DFT results

Br1 Cl1 Cu4 P2 in I$\bar{4}$, no. 82
functional: PBEsol+D3(BJ)
mean density of states in a window of roughly ±0.2 eV centred on E$_F$: 0.426 states/eV per atom

Li1 Rh1 Si2 in P2$_1$/m, no. 11
functional: DFT-r2SCAN
mean density of states in a window of roughly ±0.2 eV centred on E$_F$: 0.266 states/eV per atom

Ni3Au4 in I4/mmm
functional: OFR2
mean density of states in a window of roughly ±0.2 eV centred on E$_F$: 0.856 states/eV per atom
spin polarisation in the vicinity of the Fermi level: -36.58 %
maximum local spin moment: 0.555 μ_B

Ta1 W7 in P4/mmm, no. 123, +2% biaxial strain in the (100) plane
functional: DFT-PBEsol
mean density of states in a window of roughly ±0.2 eV centred on E$_F$: 0.383 states/eV per atom
energy difference ΔE with respect to the unstrained lattice: 20.06 meV/atom
average in-plane normal stress (+ tensile, − compressive): 9.713 GPa

Pd2Te3 in R-3m
functional: DFT (LDA)
remark: doubtful
mean density of states in a window of roughly ±0.2 eV centred on E$_F$: 0.401 states/eV per atom

B1 Ge1 Ni4 in P4/mmm, no. 123
functional: WC
mean density of states in a window of roughly ±0.2 eV centred on E$_F$: 0.373 states/eV per atom

Co2 Nb1 Si1 in Fm$\bar{3}$m, no. 225
functional: vdW-DF2
mean density of states in a window of roughly ±0.2 eV centred on E$_F$: 1.272 states/eV per atom
Fermi velocity averaged over the Fermi surface: 1.618 10⁵ m/s
spin polarisation in the vicinity of the Fermi level: -62.80 %
maximum local spin moment: 0.854 μ_B

Ag5 Cu2 in I4/mmm, no. 139
functional: rMS-RPBEl
mean density of states in a window of roughly ±0.2 eV centred on E$_F$: 0.283 states/eV per atom

Al3 Cu1 Ni1 Pt1 in Pmm2, no. 25
functional: DFT-HSE06
mean density of states in a window of roughly ±0.2 eV centred on E$_F$: 0.275 states/eV per atom

Ag1 Ni2 Ru4 in Imm2, no. 44
functional: DFT-PBEsol
mean density of states in a window of roughly ±0.2 eV centred on E$_F$: 0.983 states/eV per atom

C2 Hf1 N2 Ti3 in Pmmm, no. 47
functional: DFT (LDA)
mean density of states in a window of roughly ±0.2 eV centred on E$_F$: 0.293 states/eV per atom

Au4 Se5 Te1 in I4/m, no. 87
functional: DFT-r2SCAN
mean density of states in a window of roughly ±0.2 eV centred on E$_F$: 0.407 states/eV per atom

C40 VSi$_2$, +1% biaxial strain in the (11-20) plane, other dimensions held
functional: DFT-r2SCAN
mean density of states in a window of roughly ±0.2 eV centred on E$_F$: 0.558 states/eV per atom
average in-plane normal stress (+ tensile, − compressive): 4.880 GPa

ZrMo2SiC4 in P3m1
functional: MS-PBEl
mean density of states in a window of roughly ±0.2 eV centred on E$_F$: 0.315 states/eV per atom

Ag3 Co1 Ni4 in P4mm, no. 99, +3% biaxial strain in the (100) plane
functional: WC
mean density of states in a window of roughly ±0.2 eV centred on E$_F$: 1.099 states/eV per atom
spin polarisation in the vicinity of the Fermi level: -67.57 %
maximum local spin moment: 1.816 μ_B

Cu1 Fe1 S2 in P$\bar{4}$m2, no. 115
functional: DFT-r2SCAN
remark: doubtful
mean density of states in a window of roughly ±0.2 eV centred on E$_F$: 0.875 states/eV per atom
Fermi velocity averaged over the Fermi surface: 3.169 10⁵ m/s

Ge1 Se4 Te1 Zn4 in I4/m, no. 87
functional: DFT-r2SCAN
mean density of states in a window of roughly ±0.2 eV centred on E$_F$: 0.150 states/eV per atom

Co1 Pd2 Pt1 Te6 in R$\bar{3}$, no. 148, at 1.5 GPa
functional: rev-vdW-DF2
mean density of states in a window of roughly ±0.2 eV centred on E$_F$: 0.489 states/eV per atom

Nb2 Se3 in P2$_1$/m, no. 11
functional: MS-PBEl
mean density of states in a window of roughly ±0.2 eV centred on E$_F$: 0.467 states/eV per atom

rhombohedral P
functional: rev-vdW-DF2
mean density of states in a window of roughly ±0.2 eV centred on E$_F$: 0.145 states/eV per atom

Cr1 S4 V4 in I4/m, no. 87
functional: DFT-PBEsol
mean density of states in a window of roughly ±0.2 eV centred on E$_F$: 0.664 states/eV per atom

Pu1 Rh3 in Pm$\bar{3}$m, no. 221, +1% biaxial strain in the (110) plane
functional: LAK
mean density of states in a window of roughly ±0.2 eV centred on E$_F$: 4.162 states/eV per atom
Fermi velocity averaged over the Fermi surface: 1.076 10⁵ m/s

Co1 Mo1 Nb1 in P3m1, no. 156
functional: mBEEF
mean density of states in a window of roughly ±0.2 eV centred on E$_F$: 0.878 states/eV per atom
Fermi velocity averaged over the Fermi surface: 3.700 10⁵ m/s
spin polarisation in the vicinity of the Fermi level: -8.20 %
maximum local spin moment: 1.661 μ_B

Cr1 Mo5 in C2/m, no. 12, +1% uniaxial strain along [010]
functional: DFT-PBEsol
mean density of states in a window of roughly ±0.2 eV centred on E$_F$: 0.658 states/eV per atom
energy difference ΔE with respect to the unstrained lattice: 1.813 meV/atom
applied uniaxial stress (σ > 0 for tension): 3.945 GPa

Zr4Nb5 in P-3m1, on the lattice of Ta4Nb5
functional: DFT-r2SCAN
mean density of states in a window of roughly ±0.2 eV centred on E$_F$: 1.622 states/eV per atom

Ge2 Ir1 Pd1 Si2 in R$\bar{3}$m, no. 166
functional: r2SCAN-L
mean density of states in a window of roughly ±0.2 eV centred on E$_F$: 0.254 states/eV per atom

Pt4 W1 in I4/m, no. 87
functional: DFT (LDA)
mean density of states in a window of roughly ±0.2 eV centred on E$_F$: 0.872 states/eV per atom

Pt2PdSe6 in P-31m, +2.25% shear strain between [11-20] and [1-100]
functional: BEEF-vdW
mean density of states in a window of roughly ±0.2 eV centred on E$_F$: 0.276 states/eV per atom
energy difference ΔE with respect to the unstrained lattice: 1.533 meV/atom
shear stress: 0.993 GPa

Pt2 Se6 Ti1 in C2/m, no. 12, on the lattice of SnPt2Se6
functional: rev-vdW-DF2
mean density of states in a window of roughly ±0.2 eV centred on E$_F$: 0.340 states/eV per atom

1T-WS2 in P-3m1
functional: vdW-DF2
mean density of states in a window of roughly ±0.2 eV centred on E$_F$: 0.461 states/eV per atom
Fermi velocity averaged over the Fermi surface: 3.550 10⁵ m/s
isotropic shear modulus μ (Hill approximation): 28.00 GPa
VRH Young's modulus: 69.68 GPa
ΔE relative to 2H: 252.7 meV/atom
ν (Hill average): 0.244
experiment: WS2 (P63/mmc): Young's modulus = 302.4 GPa (monolayer)

Ba1 Pb2 Rh3 in P6/mmm, no. 191
functional: HSE12+SOC
mean density of states in a window of roughly ±0.2 eV centred on E$_F$: 0.234 states/eV per atom

Co7 Ir1 in I4/mmm, no. 139
functional: MS0
mean density of states in a window of roughly ±0.2 eV centred on E$_F$: 0.809 states/eV per atom
spin polarisation in the vicinity of the Fermi level: -68.61 %
maximum local spin moment: 1.984 μ_B